Computed values

| formula | symmetry | case | method | remark | formation energy per step-edge period [meV] | step energy per unit length [meV/Å] |
|---|---|---|---|---|---|---|
| TiN | Fm-3m | open ledge along [11-2] on the (111) surface terminated by the Ti layer, (7 11 9) vicinal, unreconstructed one-layer step, 13.4 Å wide terraces, next-to-lowest PBEsol energy edge termination at midpoint chemical potentials, least-coordinated Ti having 2 neighbours, no excess of either element | LDA on rescaled PBEsol geometries | the same calculation in r2SCAN+rVV10 missed its lab check; the unreconstructed terrace may be unstable against steps | 768 | 150.0 |
| WSi2 | - | [1-11] step on the (110) surface, C11b-type, (4 3 -1) vicinal surface, terrace width 13.7 Å, unreconstructed one-layer-high step, edge termination most stable in PBEsol at mid-range μ, lowest-coordinated Si with CN = 5, stoichiometric step | LDA on rescaled PBEsol geometries | the same calculation in r2SCAN+rVV10 missed its lab check | 470 | 104.4 |